DFT results

Task: estimate the PBE0@PBE result for orthorhombic ordered Ge0.25Si0.75O2 (Pmmm) (-1.5% uniaxial strain along [001], other dimensions held).
Answer: computed bandgap 6.96 eV

Task: estimate the PW91 result for rhombohedral Ga4AlP2As3 (R3m).
Answer: computed bandgap 0.74 eV